Within r²SCAN, LiBaSr3B3N6 in R-3m (remark: doubtful: the cell and its end members may not have kept one structure) is found to have an energy of mixing ΔE_mix (reference states: LiSr4B3N6 and LiBa4B3N6, both in space group Im-3m) of -2.206 meV per atom.